[OFR2] hexagonal YGaGe in P6_3/mmc: density of states within about 0.2 eV of the Fermi level = 0.309 states/eV per atom
[DD-r2SCANH] orthorhombic BeSiN2: calculated band gap = 7.44 eV